Computed values

r2SCAN+rVV10 gives the reaction HfCp(NMe2)3 → Hf(C5H5)(NMe2)2* + NMe2* (HfCp(NMe2)3 = (cyclopentadienyl)tris(dimethylamido)hafnium) on bare amorphous HfO2 (1.19 nm² cell) (remark: one patch of a glass that a learned potential made) a Bader charge on the reacting O atom in the transition state of -1.35 e and a Bader charge on the reacting N atom in the transition state of -1.26 e.
r2SCAN+rVV10 gives the reaction O-H* + Ta(NtBu)(NMe2)3 → O-Ta(NHtBu)(NMe2)3* (Ta(NtBu)(NMe2)3 = (tert-butylimido)tris(dimethylamido)tantalum) at a full inhibitor layer of (dimethylamino)trimethylsilane (bound by SiMe3(NMe2) + H* → SiC3H9* + C2H7N; 2.8 per nm²) on amorphous SiO2 surface bearing 4.1 OH groups per nm² (surface cell area 1.45 nm²) (remark: one patch of a glass that a learned potential made; the slab has a lower form) a Bader charge on the reacting O atom in the transition state of -1.59 e, a Bader charge on the reacting H atom in the transition state of 0.46 e, a Bader charge on the reacting Ta atom in the transition state of 2.59 e and a Bader charge on the reacting N atom in the transition state of -1.29 e.